DFT results

| Formula | Space group | Theory | ΔE_f [eV/atom] |
|---|---|---|---|
| Ag1 As16 Ba12 Na15 | Cm, No. 8 | r²SCAN+rVV10 | -0.97 |